LaIr2In2 (I4/mmm)
functional: HSEsol+SOC
near-Fermi-level density of states (DOS, window half-width ≈ 0.2 eV): 0.516 states/eV per atom

Ta5Mo (P4/mmm), (110)-oriented surface, 9.2 Å thick film
functional: HISS
near-Fermi-level density of states (DOS, window half-width ≈ 0.2 eV): 0.805 states/eV per atom

V9Mo2 (C2/m), (110) surface, 4.0 Å film
functional: DFT-r2SCAN
near-Fermi-level density of states (DOS, window half-width ≈ 0.2 eV): 1.010 states/eV per atom

RhCoP (P4/nmm), (101)-oriented surface, 9.0 Å thick film
functional: DFT (LDA)
near-Fermi-level density of states (DOS, window half-width ≈ 0.2 eV): 1.080 states/eV per atom
DOS spin polarization near E_F: -15.05 %
largest on-site spin moment: 0.704 μ_B

LaZn2In (Pmma), (001)-oriented surface, 15.3 Å thick film
functional: DFT-r2SCAN
near-Fermi-level density of states (DOS, window half-width ≈ 0.2 eV): 0.469 states/eV per atom

Ni2AuSn2Sb2 (R-3m), (10-11)-oriented surface, 11.0 Å thick film
functional: DFT-r2SCAN
near-Fermi-level density of states (DOS, window half-width ≈ 0.2 eV): 0.504 states/eV per atom

Nb2VAu (P4/mmm), (110) surface, 11.4 Å film
functional: DFT-HSE06
remark: doubtful
near-Fermi-level density of states (DOS, window half-width ≈ 0.2 eV): 0.627 states/eV per atom

LaYAgZn (P4mm), (110)-oriented surface, 10.2 Å thick film
functional: r²SCAN+SOC
near-Fermi-level density of states (DOS, window half-width ≈ 0.2 eV): 0.911 states/eV per atom

Li2Ta3N5 (C2/m), (001)-oriented surface, 9.6 Å thick film
functional: r²SCAN+D3(BJ)
near-Fermi-level density of states (DOS, window half-width ≈ 0.2 eV): 0.175 states/eV per atom

Sc6AgTe2 (P-62m), (10-10)-oriented surface, 20.2 Å thick film
functional: DFT-r2SCAN
near-Fermi-level density of states (DOS, window half-width ≈ 0.2 eV): 1.117 states/eV per atom

FeCoPt2 (I4/mmm), (100)-oriented surface, 9.4 Å thick film
functional: BEEF-vdW
near-Fermi-level density of states (DOS, window half-width ≈ 0.2 eV): 0.886 states/eV per atom
DOS spin polarization near E_F: -58.83 %
largest on-site spin moment: 3.143 μ_B

Rh2In2Sn (P4/mbm)
functional: DFT-PBEsol
near-Fermi-level density of states (DOS, window half-width ≈ 0.2 eV): 0.454 states/eV per atom

BaTiH4 (R-3m), (11-20) surface, 6.9 Å film
functional: DFT-r2SCAN
near-Fermi-level density of states (DOS, window half-width ≈ 0.2 eV): 0.375 states/eV per atom

Ag4TeSe5 (I4/m), (110)-oriented surface, 6.2 Å thick film
functional: r²SCAN+SOC
near-Fermi-level density of states (DOS, window half-width ≈ 0.2 eV): 0.601 states/eV per atom

CeTeCl, (001)-oriented slab, thickness ≈ 8 Å, Se substituted for the outermost Te
functional: DFT-PBEsol
near-Fermi-level density of states (DOS, window half-width ≈ 0.2 eV): 2.618 states/eV per atom
DOS spin polarization near E_F: 99.99 %
largest on-site spin moment: 1.003 μ_B

ScRuNiSi2 (I-4m2), (100)-oriented surface, 7.7 Å thick film
functional: DFT-PBEsol
near-Fermi-level density of states (DOS, window half-width ≈ 0.2 eV): 0.586 states/eV per atom

Pt2AuCu (P63/mmc), (11-20)-oriented surface, 6.9 Å thick film
functional: DFT-PBEsol
remark: doubtful
near-Fermi-level density of states (DOS, window half-width ≈ 0.2 eV): 0.691 states/eV per atom

CoNi2 (I41/amd), (001) surface, 15.5 Å film
functional: BEEF-vdW
near-Fermi-level density of states (DOS, window half-width ≈ 0.2 eV): 1.354 states/eV per atom
DOS spin polarization near E_F: -75.35 %
largest on-site spin moment: 1.977 μ_B

Zr4N (Cmce), (110)-oriented surface, 5.6 Å thick film
functional: DFT (LDA)
near-Fermi-level density of states (DOS, window half-width ≈ 0.2 eV): 1.085 states/eV per atom

Au3SnBi3, (10-11) film, about 14 Å thick (on the ordered crystal's own axes), with As for the outermost Bi
functional: DFT-HSE06
remark: doubtful
near-Fermi-level density of states (DOS, window half-width ≈ 0.2 eV): 0.313 states/eV per atom

BaRh2GaAs (I4mm), (100)-oriented surface, 8.4 Å thick film
functional: MVS
near-Fermi-level density of states (DOS, window half-width ≈ 0.2 eV): 0.516 states/eV per atom

V4WRu (Cmmm)
functional: DFT-PBEsol
near-Fermi-level density of states (DOS, window half-width ≈ 0.2 eV): 0.500 states/eV per atom
arithmetic mean of the Voigt and Reuss shear moduli: 114.8 GPa
Young's modulus (Voigt–Reuss–Hill average): 298.4 GPa
Poisson's ratio from the Hill-averaged bulk and shear moduli: 0.300
v_L (polycrystal): 6.291 km/s
speed of sound (shear waves, polycrystal): 3.365 km/s

FeCo2Ni2 (R-3m), (10-11)-oriented surface, 4.2 Å thick film
functional: DFT-r2SCAN
near-Fermi-level density of states (DOS, window half-width ≈ 0.2 eV): 0.915 states/eV per atom
DOS spin polarization near E_F: -69.33 %
largest on-site spin moment: 3.073 μ_B

Mg3Hf2TaN6 (C2/m), (100)-oriented surface, 6.6 Å thick film
functional: r²SCAN+SOC
near-Fermi-level density of states (DOS, window half-width ≈ 0.2 eV): 0.205 states/eV per atom

Ir4Ni (R-3m), (10-11) surface, 7.0 Å film
functional: DFT-PBEsol
near-Fermi-level density of states (DOS, window half-width ≈ 0.2 eV): 1.462 states/eV per atom

TaCo4Al5 (P4/mmm), (110)-oriented surface, 4.0 Å thick film
functional: DFT-PBEsol
near-Fermi-level density of states (DOS, window half-width ≈ 0.2 eV): 1.226 states/eV per atom

Ta4Ru5Zn (P4/mmm)
functional: DFT-r2SCAN
remark: doubtful
near-Fermi-level density of states (DOS, window half-width ≈ 0.2 eV): 0.784 states/eV per atom

CuSn2 (Fm-3m)
functional: BEEF-vdW
remark: doubtful
near-Fermi-level density of states (DOS, window half-width ≈ 0.2 eV): 0.504 states/eV per atom
mean Fermi velocity ⟨v_F⟩: 10.78 10⁵ m/s

Ti2Au2C (R-3m), (10-11) surface, 10.5 Å film
functional: DFT-HSE06
near-Fermi-level density of states (DOS, window half-width ≈ 0.2 eV): 0.400 states/eV per atom

PuB12 (Fm-3m), (001) surface, 3.7 Å film
functional: DFT-HSE06
near-Fermi-level density of states (DOS, window half-width ≈ 0.2 eV): 0.229 states/eV per atom
DOS spin polarization near E_F: 11.86 %
largest on-site spin moment: 4.652 μ_B

Ti2FeCoSb2 (R3m), (11-20)-oriented surface, 6.2 Å thick film
functional: DFT-PBEsol
near-Fermi-level density of states (DOS, window half-width ≈ 0.2 eV): 0.689 states/eV per atom
DOS spin polarization near E_F: -23.97 %
largest on-site spin moment: 1.558 μ_B

Pt5Al (C2/m)
functional: DFT (LDA)
near-Fermi-level density of states (DOS, window half-width ≈ 0.2 eV): 0.821 states/eV per atom